* monoclinic HfO2, pair made of Mg on the Hf site and F in an interstitial position (Mg_Hf–F_i): HSE06 (remark: Mg_Hf–F_i can rearrange into a lower defect; F_i can rearrange into a lower defect) binding energy (positive if they attract) (Fermi level at mid-gap) -0.06 eV, binding energy (positive if they attract) (Fermi level at the conduction band's bottom) -0.06 eV
* Sr2GdO4 in Pbam, (101) face, O-terminated, with O and Sr beneath: r²SCAN surface energy 0.90 J/m²
* LiSr2Fe2N3 in C2/c, (110) face, terminated by half a layer of N, with LiSrFe beneath: r²SCAN outer atoms move out from slab middle (N) -0.84 Å
* SrSi7P10 in P1, Sr vacancy: r2SCAN with HSE06 band edges (remark: further charges may be stable) zero phonon line (hole capture at charge -2) 0.75 eV, relaxation energy (hole capture at charge -2) 0.19 eV, mean phonon energy (hole capture at charge -2) 40 meV, lower bound on the Huang Rhys factor (hole capture at charge -2) 4.6, classical barrier to nonradiative capture (hole capture at charge -2) 0.42 eV, emission peak if radiative (hole capture at charge -2) 0.56 eV
* BaFe2(P2O7)F2 in Pmmn: r2SCAN+U energy above hull 0.0 meV/atom, density 4.08 g/cm³
* ordered Mg0.125Zn0.875O in P3m1, (21-30) face, MgZnO2-terminated, with Zn2O2 beneath, from the bulk band edges: HSE06 electron affinity 4.00 eV
* CuMgO2 in Cmme, (201) face, O-terminated, with Cu2Mg2O2 beneath: r²SCAN empty surface states below conduction bottom 0.31 eV, tensile surface stress averaged over directions 3.6 N/m
* ordered Hg0.25Cd0.75Se in Pmn2_1, Co on the Cd site (Co_Cd), on the 2a site, fractional coordinates 0, 0.83, 0.5: r2SCAN+rVV10 with HSE06 band edges unpaired electrons (charge 0) 3
* Cu2Cr3HfS8 in Pmna, neutral missing Cr atom (v_Cr), Wyckoff position 4g (0.25, 0.75, 0.25), Cr-rich limit: r²SCAN unrelaxed formation energy 5.25 eV, change of net moment -5.8 μB
* L21 Pd2ZrSn, (111) face, terminated by half a layer of Sn, with Pd beneath: r²SCAN outer atoms move out from slab middle (Sn) -0.24 Å
* AcBi3S6 in P2_1/m, Sn on the Bi site (Sn_Bi), Wyck. 2e, frac. coords 0.06 0.25 0.16, defect's lowest-energy growth limit: r2SCAN+rVV10 with HSE06 band edges (remark: further charges may be stable) formation energy with Fermi level in mid gap 0.51 eV
* La8PTe4S3 in R-3m, neutral missing P atom (v_P), P-rich growth conditions: r2SCAN+rVV10 defect formation energy 4.77 eV
* CaHf8S16 in P-3m1: r2SCAN+rVV10 exfoliation energy 20.1 meV/Å², exfoliation energy 36 meV/atom, layer states at Fermi level 0.35 per eV per atom, layer work function 5.01 eV, layer thickness between outermost nuclei 9.73 Å
* Sc0.5Y0.5Al3 in Pm-3m, random alloy: r²SCAN mixing energy 8.3 meV/atom, interaction parameter 0.133 eV per shared site, density 3.39 g/cm³, volume above Vegard's law 0.2 %
* ordered ZnSiAs0.5P1.5 in C2, (001) face, terminated by half a layer of As, with Zn beneath, from the bulk band edges: r²SCAN ionization potential 5.02 eV
* BaSr3O4 in Cmmm, interstitial H: r2SCAN with HSE06 band edges transition level above valence band (+1/-1) 3.08 eV, transition level below conduction band (+1/-1) 1.09 eV
* Si2Te in Cmcm: r2SCAN+rVV10 shortest contact between layers 4.03 Å
* MgCdTe2 in R3m, Al on Mg's site, in the growth that favours it most: r2SCAN+rVV10 with HSE06 band edges formation energy with Fermi level at valence band top (charge +1) -1.06 eV, formation energy with Fermi level at valence band top (charge 0) 1.13 eV, formation energy with Fermi level at valence band top (charge -1) 3.60 eV
* AgHg2InS4 in I-42m, (110) surface, ending in Hg2S2 over AgInS2, from the bulk band edges: HSE06 ionization potential 6.34 eV
* ZrSiO4 in I41/amd, Al on Si's site next to Y on Zr's site: r²SCAN transition level above valence band (-1/-2) 0.46 eV
* PbSe in Cmcm, (001) face, PbSe-terminated, with PbSe beneath: r2SCAN+rVV10 surface energy 0.51 J/m²
* Co2MnGa0.75Sb0.25 in Fm-3m, random alloy: r²SCAN mixing energy -3.8 meV/atom, interaction parameter -0.081 eV per shared site, net spin moment 1.19 μB/atom, density 8.92 g/cm³, volume above Vegard's law 0.0 %
* A15 V3Ge, diffusion of interstitial vanadium, path: the easiest: r2SCAN on a learned potential's paths migration barrier 0.07 eV
* Ca4NiO6 in R-3c, N on the O site (N_O): r2SCAN with HSE06 band edges unpaired electrons (charge +1) 2, unpaired electrons (charge 0) 1, unpaired electrons (charge -1) 0.00